Calculated properties

baddeleyite-type hafnia, Ni_Hf, net spin 1 μB at charge +1 and 2 μB at charge 0 by HSE06 + one-dimensional multiphonon theory (remark: the same atoms are lower as another defect; the spin is unsure; the carrier changes its orbital on the way; the host also self-traps holes; from an extrapolated curve; such values missed their lab check badly, and real capture can be far faster) → direct MPE hole capture cross section at room temperature (initial charge 0) 1.7e-16 cm², direct MPE hole capture cross section at 150 K (initial charge 0) 1.8e-16 cm², direct MPE hole capture cross section at 450 K (initial charge 0) 1.7e-16 cm², hole capture coefficient Cp at room temperature by direct multiphonon capture, initial charge state 0 1.1e-09 cm³/s, activation energy of the hole capture cross section near 300 K for charge state 0 0.00 eV